Computed values

The (11-20) surface plane of Rh2SrO6 in P-31m, no. 162 (d_slab = 5.2 Å) was studied in HSE06 (remark: doubtful: this k-mesh is coarse for a metal), where its conduction band minimum below the vacuum level equals 4.69 eV. Neutral antisite ytterbium on the aluminum sublattice (14-fold site) in Al8Cu4Yb in Immm, no. 71 (supercell of 26 atoms) was studied in PBEsol (remark: doubtful: it relaxed to a cell whose proportions differ from the given one's by over 8%), where its density of states N(E) averaged over approximately EF ± 0.4 eV equals 0.894 states/eV per atom. Lead incorporated on the gallium sublattice (site 1 of 2) in ordered In0.75Ga0.25As in Cm, no. 8 (sublattice concentration 1/6) was studied in r2SCAN+rVV10 (remark: doubtful: it includes the strain energy of another functional's geometry), where its energy of substitution equals 1.08 eV. AlIn3Se4 in Cm was studied in r2SCAN+D3(BJ), where its atomic volume equals 28.3 Å^3/atom. Rhodium incorporated on the cobalt sublattice in SnCo2Mn in Fm-3m, no. 225 (sublattice concentration 1/16) was studied in LDA (remark: doubtful: it includes the strain energy of another functional's geometry), where its energy of substitution equals -0.27 eV. The (11-20) surface plane of RhKF6 in R-3m, no. 166 (d_slab = 7.5 Å) was studied in HSE06, where its net magnetic moment μ equals 0.25 μB/atom. The (10-10) surface plane of GaCuMn in P-62m, no. 189 (d_slab = 20.1 Å) was studied in r2SCAN, where its work function φ equals 4.41 eV. Within PBEsol+SOC, Co6CuAg in Pmm2 is found to have a net magnetic moment μ of 1.27 μB/atom. Within PBEsol, palladium incorporated on the scandium sublattice in wolframite-type scandium tantalate in P2/c, no. 13 (sublattice concentration 1/4) is found to have a M_tot per cell of 1 Bohr magnetons and a largest on-site spin moment of 0.555 Bohr magnetons. Within PET-OMAD-S (machine-learned potential), ZnNb2Hf2 in I4/mmm, no. 139 is found to have a lowest ω_opt(Γ) (< 0 if imaginary) of 70.73 cm-1. Within optB88-vdW, a neutral La vacancy (site 1 of 3) in La5Si2Sb in Fmmm (32-atom cell) (remark: doubtful: the cells may differ in a second way, such as a distortion that only some of them made, so their differences needn't come from the stated change) is found to have a density of states N(E) averaged over approximately EF ± 0.4 eV of 1.199 states/eV per atom. TiIrRh in P2/c was studied in PBEsol, where its density of states N(E) averaged over approximately EF ± 0.4 eV equals 0.688 states/eV per atom. Ag3Pd5 in Fmmm, no. 69 was studied in EAM (force field), where its atomic volume equals 15.4 Å^3/atom. The (10-10) surface of Y3CBi in P63/mmc (5.8 Å film) was studied in HSEsol, where its density of states N(E) averaged over approximately EF ± 0.2 eV equals 0.408 states/eV per atom. Selenium incorporated on the phosphorus sublattice (7-fold site) in Ru12Sc2P7 in P-6, no. 174 (sublattice concentration 1/14) was studied in r2SCAN+D3(BJ), where its energy of substitution equals 1.81 eV. Co substituting for Ni in RhNiSi2 in P4mm (1 in 8) was studied in PBEsol+DMFT, where its largest long-lived d-shell local moment in the paramagnetic state equals 0.176 Bohr magnetons and its instantaneous d-shell moment (maximum over sites) equals 1.340 Bohr magnetons. Within HSE06, the (10-11) surface plane of Hg2Yb in P6/mmm, no. 191 (d_slab = 10.6 Å) (remark: doubtful) is found to have a density of states N(E) averaged over approximately EF ± 0.2 eV of 0.589 states/eV per atom. The (010) surface plane of ZnSnGe2O6 in C2/c, no. 15 (d_slab = 10.2 Å) was studied in MACE-MPA-0 (machine-learned potential), where its E_surf equals 0.57 J/m². Aluminum incorporated on the tin sublattice (site 1 of 4) in ordered Sn0.5Ge0.125Si0.375 in R3m, no. 160 (sublattice concentration 1/16) was studied in HSE12, where its density of states N(E) averaged over approximately EF ± 0.4 eV equals 0.092 states/eV per atom. Niobium incorporated on the tellurium sublattice in Fr4TeO5 in I4, no. 79 (sublattice concentration 1/4) was studied in HSE06 (remark: doubtful: the cell's symmetry or starting geometry may have kept it from a lower structure), where its energy of substitution equals -4.35 eV. Within N12, a neutral titanium vacancy (site 1 of 3) in Ru6NbTa2Ti3 in P4mm, no. 99 (supercell of 24 atoms) is found to have a density of states N(E) averaged over approximately EF ± 0.4 eV of 0.670 states/eV per atom. TaTiC in R3m, no. 160 was studied in r2SCAN, where its density of states N(E) averaged over approximately EF ± 0.4 eV equals 0.603 states/eV per atom. The (010) surface plane of SnTi3 in Cmcm, no. 63 (d_slab = 5.2 Å) was studied in r2SCAN+D3(BJ), where its calculated E_gap equals 0.00 eV. Iridium incorporated on the niobium sublattice in wolframite indium niobate (sublattice concentration 1/4) was studied in mTASK, where its M_tot per cell equals 2 Bohr magnetons and its largest on-site spin moment equals 1.212 Bohr magnetons.